{"compound": "Hf4CNS2", "space_group": "P-3m1", "method": "r2SCAN", "N(E_F) [per eV per atom]": 0.33}
{"compound": "SrFe2F6", "space_group": "C2/m", "method": "r²SCAN+U", "average spin moment per Fe atom including induced moments [μ_B]": 4}